Simulation summary

formula, space group, system, functional, result
BeCdSn₂As₄, I4̄, -, PET-OMAD-S (machine-learned potential), mean atomic volume 24.8 Å^3/atom
MgBaSi, P4/nmm, -, r²SCAN, formation energy 0.21 eV per atom
Na₃Hg₂In₃Te₈, P4̄, external pressure of 1.5 GPa, HSE, cell parameter a 6.837 Å; unit-cell parameter c 12.25 Å; mass per unit volume 5.321 g/cm³; avg. NN distance rNN 2.818 Å; shortest In–neighbor distance in the first coordination shell 2.771 Å; d_max from In to its first coordination shell 2.774 Å
Ga₂InN₂As, P3m1, -, r²SCAN, "near-Fermi-level density of states (DOS, window half-width ≈ 0.2 eV) 0.087 states/eV per atom; free-carrier plasma energy averaged over all directions 2.141 eV; free-carrier plasma energy in the ab plane 2.431 eV; unscreened plasma frequency along c 1.391 eV; product of resistivity and electron mean free path, averaged over directions 61.79 10⁻¹⁶ Ω m²; (ρλ)_ab 49.22 10⁻¹⁶ Ω m²"
K₄Li₄Te₃Se, Pm, -, PET-OMAD-S (machine-learned potential), mean atomic volume 26.8 Å^3/atom
P₂Se₃ (diphosphorus triselenide), P3̄m1, -, r²SCAN-L, computed energy gap 0.22 eV
MgCdSe₂, R3m, -, r²SCAN, mass per unit volume 4.441 g/cm³; avg. NN distance rNN 2.596 Å; cell parameter a 4.274 Å; unit-cell parameter c 20.89 Å; average distance from the Cd site to its 4 nearest neighbors 2.646 Å
Fe3TiSi2, P-3m1, -, PET-OMAD-S (machine-learned potential), bulk modulus 231 GPa
MgCu₂Zn₃, P6/mmm, -, r²SCAN, ab-plane electron-phonon resistivity at 300 K 12.25 uOhm cm; ρph(300 K) along c 6.794 uOhm cm; λep 0.389; electron mean free path (EMFP) at 300 K 12.21 nm
Sr2HgAs2, Cmc21, -, PET-MAD-S 1.6 (machine-learned potential), bulk modulus 40 GPa
ZrVBi, I4/mmm, -, GGA-PBEsol, magnetization M 0.17 μ_B/atom
WRu₂Ga, P4/mmm, -, PBEsol+DMFT, long-time d-shell moment in the paramagnet (maximum over sites) 0.065 μ_B; max. instantaneous d moment 1.488 μ_B; mass enhancement factor 1.086